Simulation summary

HSE06 on r2SCAN geometries gives a Ga atom (bonded to 4 O; 3.80 Å from the defect) at an O vacancy holding two H (charge +2; as one H on metal and a hydroxyl; the missing O was bonded to 3 Ga; nearest metals Ga at 1.8 Å, Ga at 1.8 Å, Ga at 2.6 Å, Ga at 3.1 Å and Ga at 3.5 Å) in amorphous Ga2O3 (remark: such values missed their lab check; a learned potential made the glass) a ⁷¹Ga NMR quadrupolar coupling parameter C_Q of 23.0 MHz.

LAK on r2SCAN geometries predicts that a Ga atom (bonded to 4 O at 1.83 to 1.88 Å) (the higher in coupling of 2 such) in amorphous In-Ga-Zn oxide (In:Ga:Zn = 1:3:2) (defect-free, quenched sample 1) (remark: such values missed their lab check; a learned potential made the glass) has a ⁷¹Ga NMR quadrupolar coupling parameter C_Q of -14.8 MHz.

DFT (r2SCAN) gives a Ga atom (with a share of the trapped electrons; neighbours O at 1.94, 2.01 and 2.02 Å; nearest metal Zn at 2.72 Å; 1.62 Å from the defect) at an O vacancy (charge 0; the missing O was bonded to 1 Ga and 3 Zn; nearest metals Ga at 1.6 Å, Zn at 1.8 Å, Zn at 2.5 Å, Zn at 2.7 Å and Ga at 3.6 Å) in amorphous Ga-Zn-O with Ga:Zn = 1:1 (remark: such values missed their lab check; a learned potential made the glass) a ⁷¹Ga NMR quadrupolar coupling parameter C_Q of -21.5 MHz and an EFG tensor asymmetry of 0.35.

LAK on r2SCAN geometries predicts that a Ga atom (bonded to 5 O at 1.86 to 1.99 Å) in amorphous In-Ga oxide (In:Ga = 3:1) (defect-free, quenched sample 4) (remark: such values missed their lab check; a learned potential made the glass) has a ⁷¹Ga NMR quadrupolar coupling parameter C_Q of 16.1 MHz.

LAK on r2SCAN geometries gives a Ga atom (bonded to 4 O; 2.76 Å from the defect) at interstitial H (charge -1; as a hydroxyl; nearest metals Ga at 2.3 Å, Zn at 2.4 Å, Zn at 2.7 Å, Ga at 2.8 Å and In at 2.9 Å) in low-density non-crystalline InGaZnO4 (mass density 5.53 g/cm³) (remark: such values missed their lab check; a learned potential made the glass; metals trap two of the electrons, and in HSE06 such forms are almost never as stable as charge +1) a ⁷¹Ga NMR quadrupolar coupling parameter C_Q of 15.6 MHz.

LAK on r2SCAN geometries predicts that a Ga atom (bonded to 4 O at 1.81 to 1.86 Å) in amorphous In-Ga-O with In:Ga = 1:2 (non-defective cell, melt-quench realization 1) (remark: such values missed their lab check; a learned potential made the glass) has a ⁷¹Ga NMR quadrupolar coupling parameter C_Q of 11.5 MHz.

DFT (r2SCAN) predicts that a Ga atom (bonded to 4 O; 3.54 Å from the defect) at an O vacancy holding one H (charge -1; as H on metal; the missing O was bonded to 1 In and 3 Zn; nearest metals Zn at 1.6 Å, Zn at 1.8 Å, In at 2.0 Å, Zn at 2.1 Å and Zn at 3.5 Å) in a-InGaZnO (In:Ga:Zn = 1:1:4) (remark: such values missed their lab check; a learned potential made the glass; it may ionize in a larger cell; metals trap two of the electrons, and in HSE06 such forms are almost never as stable as charge +1) has a ⁷¹Ga NMR quadrupolar coupling parameter C_Q of 10.5 MHz and an EFG tensor asymmetry of 0.69.

HSE06 on r2SCAN geometries gives a Ga atom (bonded to 4 O; to 5 O without the defect; 2.19 Å from the defect) at an O vacancy (charge 0; the missing O was bonded to 3 In and 1 Ga; nearest metals In at 1.7 Å, In at 2.0 Å, Ga at 2.2 Å, In at 2.7 Å and Ga at 3.3 Å) in amorphous In-Ga oxide (In:Ga = 2:1) (remark: such values missed their lab check; a learned potential made the glass; includes a lasting rearrangement of the glass; the sign means little, as η is near 1) a ⁷¹Ga NMR quadrupolar coupling parameter C_Q of -11.2 MHz.

LAK on r2SCAN geometries predicts that a Ga atom (bonded to 4 O; 2.54 Å from the defect) at interstitial H (charge +1; as a hydroxyl; nearest metals Zn at 2.2 Å, Ga at 2.5 Å, In at 2.6 Å, In at 2.9 Å and In at 2.9 Å) in amorphous In-Ga-Zn oxide (In:Ga:Zn = 3:1:2) (remark: such values missed their lab check; a learned potential made the glass) has a ⁷¹Ga NMR quadrupolar coupling parameter C_Q of 16.2 MHz.

LAK on r2SCAN geometries predicts that a Ga atom (neighbours O at 1.87, 1.90, 1.93, 1.97 and 2.18 Å; nearest metal In at 2.94 Å; 2.25 Å from the defect) at interstitial H (charge +1; as a hydroxyl; nearest metals Ga at 2.3 Å, Zn at 2.4 Å, Zn at 2.5 Å, Zn at 2.6 Å and In at 3.1 Å) in amorphous In-Ga-Zn oxide (In:Ga:Zn = 1:1:2) (remark: such values missed their lab check; a learned potential made the glass) has a ⁷¹Ga NMR quadrupolar coupling parameter C_Q of 13.0 MHz and an EFG tensor asymmetry of 0.46.

LAK on r2SCAN geometries predicts that a Ga atom (bonded to 4 O; 3.25 Å from the defect) at an O vacancy (charge 0; the missing O was bonded to 3 Ga; nearest metals Ga at 1.6 Å, Ga at 1.6 Å, Ga at 2.4 Å, Ga at 3.2 Å and Zn at 3.4 Å) in a-InGaZnO (In:Ga:Zn = 1:2:1) (remark: such values missed their lab check; a learned potential made the glass) has a ⁷¹Ga NMR quadrupolar coupling parameter C_Q of -19.1 MHz.

LAK on r2SCAN geometries gives a Ga atom (bonded to 4 O; 3.69 Å from the defect) at an O vacancy (charge +2; the missing O was bonded to 4 In; nearest metals In at 2.1 Å, In at 2.2 Å, In at 2.5 Å, In at 2.7 Å and Ga at 3.7 Å) in amorphous In-Ga-O with In:Ga = 1:1 (remark: such values missed their lab check; a learned potential made the glass) a ⁷¹Ga NMR quadrupolar coupling parameter C_Q of 13.3 MHz.

LAK on r2SCAN geometries gives a Ga atom (with a share of the trapped electrons; neighbours O at 1.91, 1.91 and 1.92 Å; nearest metal Zn at 2.44 Å; 2.84 Å from the defect) at interstitial H (charge -1; as a hydroxyl; nearest metals Zn at 2.3 Å, Ga at 2.5 Å, In at 2.5 Å, Zn at 2.7 Å and Ga at 2.8 Å) in amorphous In-Ga-Zn oxide (In:Ga:Zn = 4:1:1) (remark: such values missed their lab check; a learned potential made the glass; it may ionize in a larger cell; metals trap two of the electrons, and in HSE06 such forms are almost never as stable as charge +1; the sign means little, as η is near 1) a ⁷¹Ga NMR quadrupolar coupling parameter C_Q of -22.6 MHz and an EFG tensor asymmetry of 0.96.

HSE06 on r2SCAN geometries gives a Ga atom (bonded to 4 O; 3.89 Å from the defect) at an O vacancy holding one H (charge +1; as H on metal; the missing O was bonded to 2 In and 2 Zn; nearest metals Zn at 2.0 Å, In at 2.2 Å, Zn at 2.2 Å, In at 2.3 Å and Ga at 3.7 Å) in a-InGaZnO (In:Ga:Zn = 5:1:6) (remark: such values missed their lab check; a learned potential made the glass) a ⁷¹Ga NMR quadrupolar coupling parameter C_Q of 19.5 MHz.

HSE06 on r2SCAN geometries gives a Ga atom (bonded to 5 O at 1.85 to 2.19 Å) in a-InGaZnO (In:Ga:Zn = 2:3:1) (non-defective cell, melt-quench realization 2) (remark: such values missed their lab check; a learned potential made the glass) a ⁷¹Ga NMR quadrupolar coupling parameter C_Q of 8.2 MHz.

DFT (r2SCAN) predicts that a Ga atom (bonded to 5 O; 3.80 Å from the defect) at interstitial H (charge -1; as H on metal; nearest metals Ga at 1.7 Å, Zn at 1.7 Å, In at 3.0 Å, Ga at 3.0 Å and In at 3.2 Å) in a-InGaZnO (In:Ga:Zn = 2:2:1) (remark: such values missed their lab check; a learned potential made the glass; usually not the lowest form at this charge; includes a lasting rearrangement of the glass) has a ⁷¹Ga NMR quadrupolar coupling parameter C_Q of -10.4 MHz and an EFG tensor asymmetry of 0.67.